Formula, Symmetry, System, Functional, Remark, Result
PtAuNiGa, P4/mmm, 2 + 2 superlattice, DFT (LDA), doubtful, DOS near E_F (about ±0.4 eV) 0.714 states/eV per atom
Nb4Se3S3, P-1, 2 + 2 superlattice, DFT-PBEsol, "doubtful: the cells may differ in a second way, such as a distortion that only some of them made, so their differences needn't come from the stated change", DOS near E_F (about ±0.4 eV) 0.437 states/eV per atom
Nb6GeSb, "Pm-3, no. 200", "(1,1) superlattice", MS-B86bl, -, DOS near E_F (about ±0.4 eV) 0.970 states/eV per atom
α-Ta2C, P-3m1, -, rVV10, -, DOS near E_F (about ±0.4 eV) 0.284 states/eV per atom
AgPd2Fe, "P4/mmm, no. 123", -, DFT-PBEsol, -, DOS near E_F (about ±0.4 eV) 0.708 states/eV per atom; spin polarization P close to the Fermi level -51.92 %; largest atomic spin magnetic moment 2.974 μ_B; magnetocrystalline anisotropy per atom (positive favours an easy axis over an easy plane) -0.043 meV/atom; MAE per unit volume (positive for easy-axis anisotropy) -0.475 MJ/m³; orbital moment of the most magnetic element 0.064 μ_B
CoIr2Fe, "P4/mmm, no. 123", -, r2SCAN+rVV10, -, DOS near E_F (about ±0.4 eV) 1.103 states/eV per atom; spin polarization P close to the Fermi level 5.66 %; largest atomic spin magnetic moment 3.129 μ_B
VPdPt, Pmmm, 1 + 1 superlattice, DFT-HSE06, -, DOS near E_F (about ±0.4 eV) 0.550 states/eV per atom; arithmetic mean of the Voigt and Reuss shear moduli 98.37 GPa; VRH-averaged elastic modulus E 260.7 GPa; VRH Poisson's ratio 0.325; longitudinal wave speed c_L in a polycrystal 5.234 km s⁻¹; polycrystalline transverse sound velocity 2.665 km s⁻¹
HfNb2, Cmcm, -, BLYP, -, DOS near E_F (about ±0.4 eV) 1.324 states/eV per atom